DFT results

With RPBE//r2SCAN+rVV10, we obtain for the reaction F* + SiF3* → SiF4 (ligand's removal by a reducing agent's fragment; following SiF4 → SiF3* + F*; the grafted Si is bonded to three Ta of the surface) on clean Ta(110) (1.23 nm² cell) (remark: not checked against measurements; other bonds change too) a reaction energy to the separated products of 0.99 eV, a ΔEr to the adsorbed product state, prior to desorption of 0.10 eV and a desorption energy of the volatile product of 0.89 eV.

Calculations on a Zn atom (bonded to 4 O; to 5 O without the defect; 3.79 Å from the defect) at interstitial H (charge -1; as a hydroxyl; nearest metals Zn at 2.5 Å, Zn at 2.5 Å, Zn at 2.5 Å, Zn at 2.6 Å and Zn at 3.1 Å) in amorphous indium zinc oxide with an atomic In:Zn ratio of 1:5 with DFT-r2SCAN (remark: such values missed their lab check; a learned potential made the glass; it may ionize in a larger cell; metals trap two of the electrons, and in HSE06 such forms are almost never as stable as charge +1) yield a nuclear quadrupole coupling constant C_Q of ⁶⁷Zn of -22.6 MHz and a η (EFG) of 0.36.

Calculations on a single Au atom adsorbed at an A-type, square-microfaceted step of Hf(0001) with RPBE (remark: the same calculation in r2SCAN+rVV10 missed its lab check on metal adatoms; the slab's magnetism may be an artefact) yield an adsorption energy at the step foot, relative to the free atom (negative = bound) of -4.172 eV.

With rev-vdW-DF2 on r2SCAN+rVV10 geometries, we obtain for the reaction W-O + H2S → W-SH + H-O of one molecule with one W-O bond in amorphous WO3 (lowest found in a search over such bonds) (remark: the same calculation in r2SCAN+rVV10 missed its lab check on reaction energies; a learned potential made the glass; its cells are open ones, with large voids; the search is unsure in glasses with a metal; the attacked bond doesn't fully break) a reaction energy relative to the gas-phase molecule and the pristine glass (negative = exothermic) of -0.93 eV.

With PBEsol on HSE06 geometries, we obtain for a Ge dangling bond (backed by two Ge and one O) with added F (charge 0; 0.2 Å into the amorphous HfO2 from the interface; nearest its centre are F at 0.9 Å, Ge at 0.9 Å and O at 2.1 Å) in a stack of HfO2/Ge(001) (remark: atoms' shifts narrowly missed their lab check; one small model of the interface) an initial-state Hf 4f binding energy shift due to the defect, for a single atom 3.4 Å from the defect centre of 0.07 eV, an initial-state O 1s binding energy shift due to the defect, for a single atom 3.5 Å from the defect centre of -0.05 eV, an initial-state Hf 4f binding energy shift due to the defect, for a single atom 3.8 Å from the defect centre of -0.10 eV, a defect-induced initial-state O 1s binding-energy shift averaged over 2 atoms 3.8 Å from the defect center of -0.01 eV, a defect-induced initial-state Ge 2p binding-energy shift for one atom 3.8 Å from the defect center (lower-valued of 2 site types at that distance) of -0.01 eV and a defect-induced chemical shift of the germanium 2p binding energy (initial state, one atom, higher-valued of 2 environments at 3.8 Å from the defect centre) of 0.05 eV.

Calculations on the band of the scissor of GeH2 bonded to Ge (mixed with the scissor of GeH2 bonded to two Ge; one mode per cell) at the reacting site after the step Ge2H6(g) → Ge2H5* + H* (at the two atoms of one dimer (bare Ge and bare Ge)) on adsorbate-free Si(001)-(2x1) (2.4 nm² cell) with DFT-PBEsol (remark: not checked against measurements; the product may have lower forms) yield a per-cell infrared absorption intensity for light polarized normal to the surface of 0.2 km/mol.

With DFT-PBEsol, we obtain for polar orthorhombic (Pca21) Hf0.5Zr0.5O2 with Y on 6.25% of the cation sites and Cl on 3.12% of the anion sites (stress-free, one quasi-random Hf15Zr15Y2O62Cl2 cell, single domain, axis 1 the long one and 3 along the polarization as counted from fluorite) (remark: not checked against measurements) a C44 of 80 GPa, a C55 of 83 GPa and a C66 of 115 GPa.

With harmonic transition-state theory on rev-vdW-DF2, we obtain for Rh(CH2CHCH2)(CO)2* → Rh(CO)2* + CH2CHCH2* on C2H5-precovered (4.0 nm⁻²) Al/Rh-terminated RhAl(110) (1.01 nm² cell) (remark: this method missed its lab check on clean surfaces' barriers; the layer rearranges into a higher form than its reference, and a lower one may exist; DFT didn't follow the whole path; may be too fast, as any rise to the separated fragments isn't counted) a log10 k_fwd (s⁻¹) at 200 °C of 0.1, a log10 k_fwd (s⁻¹) at 300 °C of 2.4 and a log10 k_fwd (s⁻¹) at 400 °C of 4.1.

With LAK on r2SCAN geometries, we obtain for an O atom (neighbours Ga at 1.86 Å (which has 4 O), In at 2.09 Å (5 O), In at 2.18 Å (4 O); 2.62 Å from the defect) at an O vacancy holding one H (charge -1; as H on metal; the missing O was bonded to 2 In and 1 Ga; nearest metals In at 1.6 Å, Ga at 1.8 Å, In at 2.5 Å, Ga at 3.1 Å and Ga at 3.3 Å) in amorphous indium gallium oxide with an atomic In:Ga ratio of 1:2 (remark: such values missed their lab check; a learned potential made the glass; metals trap two of the electrons, and in HSE06 such forms are almost never as stable as charge +1) a ¹⁷O C_Q of 3.98 MHz and a η (EFG) of 0.74.

With r2SCAN-D4/SMD//B3LYP-D4, we obtain for the aqueous cleavage of the Si-H bond of Si-H on the dimer of a nine-atom cage cut from Si(100) and capped with H (a cluster model of silicon) by NH2O⁻ (3 further explicit waters, etchant at 1 mol/L, an alternative to the lowest path found, associative path) (remark: this method missed its lab check) an effective activation Gibbs energy at 25 °C (maximum rise above the lowest preceding minimum, reactants included) of 61.0 kJ mol⁻¹.

Calculations on a single hydrogen atom substituted into the rhodium lattice 4.0 Å beneath the (110) face (H sits at the side of the vacancy, whose formation is included) with BEEF-vdW on rescaled rev-vdW-DF2 geometries (remark: the same calculation in rev-vdW-DF2 missed its lab check on pure metals) yield an E_subst(H_Rh) relative to ½ H2(g) and Rh(s) of 1.65 eV and a seg. energy (ref. like site at depth 5.2 Å, negative favors this site) of -0.01 eV.

Calculations on an O atom (neighbours Zn at 1.95 Å (which has 4 O), Zn at 1.97 Å (4 O), Zn at 1.98 Å (4 O), Zn at 1.99 Å (4 O)) in amorphous gallium zinc oxide with an atomic Ga:Zn ratio of 1:5 (defect-free, quenched sample 4, 1 eV broadening, energy scale calibrated to ZnO's measured peak) with LAK with a full core hole on r2SCAN geometries (remark: such values missed their lab check; a learned potential made the glass) yield a X-ray absorption onset E_onset at the O K edge (0.25 Mb criterion) of 532.14 eV, an E_centroid (O K-edge XAS, 528–548 eV) of 538.63 eV, an O K-edge NEXAFS peak position (1st of 4) of 534.2 eV, a position of the 2nd of 4 oxygen K-edge absorption peaks of 535.7 eV, an energy of the 3rd of 4 peaks in the O K-edge XAS spectrum of 543.5 eV and a 4th peak energy in O K-XANES (of 4 peaks) of 546.6 eV.

Calculations on the reaction Ru(MeCp)2* → Ru(cyclo[C(CH2)CHCHCHCH])(MeCp)* + H* on Ru(0001) precovered with 10.1 H per nm² (1.59 nm² cell) with harmonic transition-state theory on r2SCAN+rVV10//rev-vdW-DF2 (remark: the same calculation in rev-vdW-DF2 missed its lab check on clean surfaces' barriers; the search may have missed a lower arrangement of the layer; any barrier to entering the layer is left out; may be too fast, as any rise to the separated fragments isn't counted) yield a log10 of the probability of reaction per impinging gas molecule at 300 °C, provided the layer does not block it of 0.0.

With optB88-vdW//rev-vdW-DF2, we obtain for SiH2I at Ni-terminated Ni2Si(100) (δ phase, b < a < c axis convention) precovered by 2.9 CH2CHCH2 per nm² (1.05 nm² cell) (remark: the same calculation in rev-vdW-DF2 missed its lab check on clean surfaces; a pose with a barely broken bond is lower; an adsorbed state may be short-lived) a coverage-induced change in adsorption energy from the clean surface (positive if weaker) of 0.88 eV.

Calculations on the reaction SiCl4* → SiCl3* + Cl* on Si-terminated PtSi(011) (axes b < a < c) precovered with 17.7 Pt per nm² (1.58 nm² cell) with optB88-vdW//rev-vdW-DF2 (remark: the same calculation in rev-vdW-DF2 missed its lab check on clean surfaces' barriers; the saddle is mainly another motion than the bond's breaking; it binds differently on the clean surface) yield a transition-state destabilization relative to the clean surface, both energies referenced to the gas (positive = less stable) of -0.52 eV.

With DFT-r2SCAN, we obtain for Ge-doped InGaZnO4 (R3m, 11.1% of Zn sites substituted, 1.4×10²¹ cm⁻³) (crystal with Ga and Zn in separate layers, periodic array of neutral dopants, at the undoped r2SCAN lattice, site symmetry m, no spin-orbit coupling) (remark: the same calculation in HSE06 missed its lab check) an increase in the optical gap ΔEg,opt (undoped host, rigid bands, equal electron density) of 1.882 eV, an optical effective mass of the undoped host in the rigid-band approximation at the same electron concentration of 0.639 m_e and an unscreened plasma frequency ħω_p (rigid-band model of the undoped host, same electron density) of 2.42 eV.

With PBEsol (partly with r2SCAN force constants) + T-matrix and Boltzmann transport, we obtain for Co on C's site in 3C-SiC [F-43m] (charge +2, 1 unpaired electron, Co relaxed off the site, like an interstitial beside a vacancy, no free-carrier scattering, 1e20 defects/cm³) (remark: the same calculation in r2SCAN missed its lab check on dopants that give free carriers; the defect's scattering is probably a little low; leaves out scattering by the defect's spin or reorientation; may not be converged in the phonon mesh; from a small supercell, whose images affect the defect strongly; the force constants are rough; sensitive to a small gap between the defect's levels) a κ_lat at 300 K with the defect modeled as a pure force-constant perturbation of 178 W/m-K.

Calculations on an O atom (bonded to 2 Ga and 1 Zn; 3.29 Å from the defect) at an O vacancy holding one H (charge +1; as H on metal; the missing O was bonded to 2 Ga and 2 Zn; nearest metals Zn at 1.8 Å, Ga at 1.9 Å, Ga at 2.4 Å, Zn at 2.4 Å and Ga at 3.5 Å) in amorphous In-Ga-Zn oxide (In:Ga:Zn = 1:3:6) with HSE06 on r2SCAN geometries (remark: such values missed their lab check; a learned potential made the glass) yield a ¹⁷O C_Q of 4.86 MHz.

Calculations on an O atom (bonded to 1 In and 3 Zn; 3.91 Å from the defect) at an O vacancy (charge 0; the missing O was bonded to 3 In and 1 Zn; nearest metals Zn at 1.6 Å, In at 2.1 Å, In at 2.3 Å, In at 2.8 Å and In at 2.9 Å) in a-In–Ga–Zn–O with cation ratio In:Ga:Zn = 5:1:6 with DFT-r2SCAN (remark: not checked against measurements; a learned potential made the glass; with the core hole its sign may differ) yield an O 1s binding energy shift in the initial-state approximation, relative to the O mean in the pristine film of -0.32 eV and an initial-state chemical shift of the O 1s XPS binding energy from the same atom's defect-free value of -0.17 eV.

With DFT-r2SCAN, we obtain for interstitial oxygen in β-gallium oxide [C2/m] (net spin 0 μB at charge 0 and 1 μB at charge -1, in a metastable form at charge 0) (remark: one charge is never the lowest (negative U); one vibration describes it poorly; the host also self-traps holes; such barriers missed their lab check, and real ones can be far lower) an Eb,p (classical, CC diagram, q = -1 before capture) of 0.02 eV.

With r2SCAN with a full core hole, we obtain for an O atom (of a hydroxyl; neighbours Zn at 1.91 Å (which has 4 O), Zn at 1.95 Å (4 O), Zn at 2.07 Å (4 O); H at 1.017 Å; 1.02 Å from the defect) at interstitial H (charge +1; as a hydroxyl; nearest metals Zn at 2.2 Å, Zn at 2.4 Å, Zn at 2.5 Å, Ga at 2.7 Å and Zn at 2.9 Å) in amorphous gallium zinc oxide with an atomic Ga:Zn ratio of 2:1 (1 eV broadening, energy scale calibrated to ZnO's measured peak) (remark: such values missed their lab check; a learned potential made the glass) a X-ray absorption onset E_onset at the O K edge (0.25 Mb criterion) of 533.64 eV, an E_centroid (O K-edge XAS, 528–548 eV) of 540.02 eV, an O K-edge NEXAFS peak position (1st of 3) of 539.9 eV, a position of the 2nd of 3 oxygen K-edge absorption peaks of 543.8 eV and an energy of the 3rd of 3 peaks in the O K-edge XAS spectrum of 546.5 eV.

With RPBE on r2SCAN geometries, we obtain for the recoil ejection of O from the surface of initially clean Cu(111) surface with O at a coverage of 4.6 × 10¹⁴ cm⁻² (kick along the outward normal to the O atom, which has 3 O-Cu bonds to the surface and is outermost, 0.66 nm² cell at 0 K) (remark: the same calculation in r2SCAN missed its lab check on differences between elements' cohesive energies) an unrelaxed removal energy of neutral O (all atoms fixed) of 4.23 eV.

With rev-vdW-DF2, we obtain for layer of Si adatoms on the (100) surface of Ir (1.19 nm² cell) (remark: at best metastable in rev-vdW-DF2) an E_form per adsorbate (mean, 13.4 nm⁻², reference states SiH4(g), H2(g)) of -1.34 eV.

With r2SCAN ΔSCF on r2SCAN+rVV10 geometries, we obtain for a C atom (in C2H3O2; bonded to 2 O and C) of reacted acetic acid (split into C2H3O2 (on Al) and H (on O)) on clean α-Al2O3(1-102) (coverage 0.82 per nm²) (remark: not checked against measurements; other products may be lower) a ΔBE_initial-state(C 1s) vs. C bonded to 2 O and C in AcOH(g) of 0.91 eV.

With PBEsol on HSE06+D3(BJ) geometries, we obtain for an O vacancy (charge +2; 6.4 Å into the amorphous HfO2 from the interface; nearest its centre are O at 0.2 Å, Hf at 2.0 Å and Hf at 2.2 Å) in a stack of single-layer WSe2 with an amorphous HfO2 overlayer (remark: atoms' shifts narrowly missed their lab check; one small model of the interface; includes a wider rearrangement of the stack; an unsure alignment; atoms move off their sites; the defect has rebonded away from its first site) an initial-state O 1s binding energy shift due to the defect, for a single atom 3.2 Å from the defect centre of 0.46 eV, a defect-induced initial-state O 1s binding-energy shift averaged over 2 atoms 3.3 Å from the defect center of 0.23 eV and a defect-induced initial-state O 1s binding-energy shift averaged over 2 atoms 3.4 Å from the defect center of 0.33 eV.

Calculations on the band of the O-H stretch of hydrogen-bonded OH bonded to Si (the higher in wavenumber of 2 such; one mode per cell) at the reacting site after the step O-H* + Mo(NMe2)4 → O-Mo(NMe2)3* + HNMe2 on OH-terminated α-cristobalite SiO2(101) with 4.9 single Si-OH groups per nm² (1.6 nm² cell) with rev-vdW-DF2 (remark: not checked against measurements; the product may have lower forms) yield a per-cell infrared absorption intensity for light polarized normal to the surface of 13 km/mol.

With rev-vdW-DF2, we obtain for the transition state for F diffusion into Al-terminated NiAl(100) (1.5 F atoms/nm², between its most stable site up to 2.15 Å deep and that 2.15 to 4.3 Å deep) a smaller of the two fluorine normal-mode frequencies transverse to the reaction path with the host immobilized of 316 1/cm and a wavenumber ν̃ of the higher of two localised F modes across the path in a static lattice of 403 1/cm.

With HISS, we obtain for an O vacancy near the interface of monoclinic ZrO2(001) on amorphous SiO2 (3.5 Å into the amorphous SiO2 from interface 2, at a site bonded to 2 Si, Fermi level at the VBM of monoclinic ZrO2, against O2 molecules) (remark: one site in one model; a nearby site is lower; a lower state of another sort isn't counted; includes a wider rearrangement of the stack; not checked against measurements) a defect formation energy in charge state +2 of -0.01 eV.

With DFT-r2SCAN, we obtain for an In atom (with a share of the trapped electrons; neighbours O at 2.14, 2.24, 2.25 and 2.50 Å; nearest metal Zn at 2.92 Å; 3.23 Å from the defect) at interstitial H (charge -1; as a hydroxyl; nearest metals Zn at 2.4 Å, Zn at 2.5 Å, Zn at 2.5 Å, Ga at 2.5 Å and Zn at 2.9 Å) in a-In–Ga–Zn–O with cation ratio In:Ga:Zn = 1:1:2 (remark: not checked against measurements; a learned potential made the glass; it may ionize in a larger cell; metals trap two of the electrons, and in HSE06 such forms are almost never as stable as charge +1; without the cell's charged background, about 0.2 eV higher per unit of positive charge; with the core hole its sign may differ) an In 1s binding energy shift in the initial-state approximation, relative to the In mean in the pristine film of 0.00 eV and an initial-state chemical shift of the In 1s XPS binding energy from the same atom's defect-free value of 0.08 eV.

With DFT-HSE06, we obtain for O_i near the SiO2/GaN interfaces (polar faces of GaN) (3.0 Å into the GaN from interface 1, the Ga face, (0001), of GaN against SiO2, bonded to 4 Ga at charge +2, bonded to 3 Ga + 1 N at charge 0, Fermi level at the VBM of GaN, against O2 molecules) (remark: one site in one model; includes a wider rearrangement of the stack; the defect moves or rebonds away from this site; not checked against measurements) a defect formation energy in charge state +2 of -2.21 eV and a defect formation energy in charge state +1 of -0.83 eV.

With r2SCAN on HSE06 geometries, we obtain for chlorine substituting for oxygen neighboring gallium substituting for zirconium in monoclinic zirconia (charge +1, spin 1/2, on the O site with 3 Zr at a mean 2.09 Å, about C1 symmetry, nucleus: O with 1 Ga at 2.07 Å and 3 Zr at 2.26 to 2.30 Å, 2.63 Å from the atom with the most spin) (remark: this charge is never the stable one; in a test radical the isotropic part was over 25% off the all-electron value) an a_iso(¹⁷O) of -2.59 MHz and an A_dip(¹⁷O) (A∥ = A_iso + 2A_dip) of -4.46 MHz.

With transition-state theory on HSE06-D3(BJ)//r2SCAN+rVV10, we obtain for the ligand transfer F* + AlCl2(CH3) → Cl* + AlFCl(CH3), which hands Cl to a top Hf atom (originally bonded to 5 F and 3 O) on fluorinated monoclinic HfO2(-111), with 18.3 F per nm² (1.31 nm² cell) (remark: r2SCAN+rVV10 missed its lab check on barriers; a higher saddle may lie on the way; a lower path may exist; other bonds change too; the barrier may be largely the molecule's release from another site; the products lie above the transition state; the starting site has a lower form; the surface is metastable, as it has a lower form) a log10 r (r in s⁻¹ per free site) from the gas phase at 1 Torr, 350 °C of -1.6, a log10 of the rate coefficient in s⁻¹ for crossing the activation barrier from the adsorbed state, 150 °C of -6.5, a log10 of the rate coefficient in s⁻¹ for crossing the activation barrier from the adsorbed state, 250 °C of -2.9 and a log10 of the rate coefficient in s⁻¹ for crossing the activation barrier from the adsorbed state, 350 °C of -0.4.